optPBE-vdW gives tetragonal CuIr2Hf (No. 123) a lowest optical phonon at the zone centre (negative if imaginary) of 106.1 cm⁻¹. HISS gives SrMn2Bi2 (P-3m1) (on the lattice of CaMn2Bi2) (remark: doubtful) a calculated band gap of 0.25 eV.